1. La2TiTaN5 in Cmc21: DFT (r2SCAN) ⟨q_Bader⟩(La) 1.90 e, ⟨q_Bader⟩(Ti) 2.00 e, ⟨q_Bader⟩(Ta) 2.50 e, ⟨q_Bader⟩(N) -1.66 e
2. C13H17BrO5S in P21, no. 4: r2SCAN+rVV10 average Bader volume of C 9.2 Å³, average Bader volume of H 6.6 Å³, average Bader volume of O 16.3 Å³, average Bader volume of S 5.5 Å³, average Bader volume of Br 37.9 Å³